AlCuMg14 (P-6m2, #187), neutral aluminum-on-magnesium antisite defect (next to 12 Mg), 48-atom supercell | PBEsol | D(E) averaged from about 0.4 eV below to about 0.4 eV above EF: 0.364 states/eV per atom
Fe6CoPt (I4/mmm), Ga substituting for Pt, 1 in 4 | r²SCAN | D(E) averaged from about 0.4 eV below to about 0.4 eV above EF: 0.432 states/eV per atom | spin polarization ratio near the Fermi energy: -38.33 % | total spin magnetic moment of the cell: 75.93 μB | largest atomic spin magnetic moment: 3.034 μB
BaMoF6 (R-3m), (11-20) surface, 7.5 Å film | HISS | magnetization M: 0.2 Bohr magnetons per atom
Nb4HfN5 (I4/m, #87), substitutional carbon impurity at the nitrogen site (next to 2 Hf and 4 Nb), site fraction 1/20 | PBEsol | D(E) averaged from about 0.4 eV below to about 0.4 eV above EF: 0.320 states/eV per atom
Fe2As2SbP (C2/m) | HSE06 (remark: doubtful: it includes the strain energy of another functional's geometry) | E_form: 0.0 eV/atom
Zn3S2Te (P3m1, #156), (11-20) slab, 7.9 Å thin film | TASK | electron affinity χ: 2.5 eV
FeLaSr2O6 (Fm-3m, #225) | PBEsol (remark: not the ground state) | volume per atom: 14 Å³/atom
vysotskite (palladium(II) sulfide), substitutional iron impurity at the palladium site (site 2 of 3), site fraction 1/16 | PBEsol | computed energy separation between the highest filled and lowest empty states: 0.000 eV
NbAs2 (niobium diarsenide) (C2/m, #12), substitutional nickel impurity at the arsenic site (8-fold site), site fraction 1/24 | r2SCAN+rVV10 | substitutional energy: 2.5 eV
Hf3RhS6 (R-3) | HSE06 | D(E) averaged from about 0.2 eV below to about 0.2 eV above EF: 0.433 states/eV per atom
K2NaNbO4 (I-4), (100) surface, 8.6 Å film | HSE12s (remark: doubtful: it includes the strain energy of another functional's geometry) | E_surf: 0.4 J m-2
PbAgCs2Cl6 (I4/m, #87) | r²SCAN | lattice parameter a: 7.583 Å | lattice parameter c: 10.72 Å
In2TeSe (P-3m1), neutral Xe interstitial, 32-atom cell | r2SCAN+D3(BJ) | largest host-atom relaxation distance: 2.481 Å
RuH (ruthenium monohydride) (Fm-3m, #225) | SevenNet-0 (machine-learned potential) | volume per atom: 8 Å³/atom
CuSbTe (P213, #198), substitutional chlorine impurity at the tellurium site, site fraction 1/8 | r2SCAN+SOC | D(E) averaged from about 0.4 eV below to about 0.4 eV above EF: 0.493 states/eV per atom
SnPdAgZr (F-43m, #216) | MACE-MPA-0 (machine-learned potential) | mixing energy relative to ZrPd2Sn and ZrAg2Sn in the Fm-3m structure: -25.34 meV atom⁻¹
BiSn2In2Sb (P-4m2, #115) | HSEsol (remark: doubtful: it includes the strain energy of another functional's geometry) | mixing energy relative to InSnBi and InSnSb in the F-43m structure: -1.506 meV atom⁻¹
MnLiNaI3Br (P1, #1) | r²SCAN | density: 3.324 g/cm³ | average nearest-neighbor distance: 2.647 Å | lattice parameter a: 6.796 Å | unit-cell edge length b: 6.976 Å | lattice parameter c: 7.478 Å | average distance from I to its 3 nearest neighbors: 2.859 Å
GaCoRuMn (F-43m, #216), neutral cobalt-on-manganese antisite defect, 32-atom supercell | PBEsol | D(E) averaged from about 0.4 eV below to about 0.4 eV above EF: 0.849 states/eV per atom | spin polarization ratio near the Fermi energy: 51.81 % | total spin magnetic moment of the cell: 23.99 μB | largest atomic spin magnetic moment: 2.602 μB
CaSr5 (Pmmn, #59), substitutional titanium impurity at the calcium site, site fraction 1/4 | r2SCAN0 (remark: doubtful) | computed maximum bandgap in the neighbourhood of the Fermi energy: 0.805 eV | computed energy separation between the highest filled and lowest empty states: 0.805 eV | total spin magnetic moment of the cell: 2 μB
Al8Ru (I4/mmm, #139), (100) slab, 12.6 Å thin film | HSE12s | computed energy gap: 0.0 eV
Sr2ScSbO6 (P21/c), (010) surface, 11.4 Å film | WC (remark: doubtful: it includes the strain energy of another functional's geometry) | E_surf: 1.5 J m-2
InNiO3 (Pnma), (100) surface, 10.6 Å film | r2SCAN+rVV10 | E_surf: 1.8 J m-2
Al3Ga3S6Te2Se (Cm) | r²SCAN | orientationally averaged effective hole mass (harmonic average): 0.628 m0 | mixing energy relative to AlGaS2Se and AlGaS2Te in the Cm structure: 0.989 meV atom⁻¹
Cu2Y3GdO8 (Amm2, #38) | HSE06 (remark: doubtful) | magnetization M: 0.5 Bohr magnetons per atom
Al6IrSi2 (P-62m, #189), (10-10) slab, 11.5 Å thin film | HSE06 | computed energy gap: 0.0 eV
Sn2Be2P3As (C2, #5), substitutional indium impurity at the tin site, site fraction 1/8 | PBEsol+D3(BJ) (remark: doubtful: it includes the strain energy of another functional's geometry) | substitutional energy: 0.5 eV
CrMg2SrN4 (Pmn21, #31), substitutional oxygen impurity at the nitrogen site (site 1 of 3), site fraction 1/16 | MGGAC | total spin magnetic moment of the cell: 0.976 μB | largest atomic spin magnetic moment: 0.963 μB
Ni3Rh4Pt (Pmm2, #25) | r2SCAN+rVV10 | magnetization M: 0.7 Bohr magnetons per atom
Co2B (I4/mcm), (100) surface, 7.4 Å film | r²SCAN (remark: doubtful) | work function Φ: 4.0 eV
CaLi4AsP (P2/m) | PET-OMat-S (machine-learned potential) | E_form: -0.9 eV/atom
α-magnesium sesquicarbide | HSE06 | computed maximum bandgap in the neighbourhood of the Fermi energy: 2.431 eV | computed energy separation between the highest filled and lowest empty states: 2.431 eV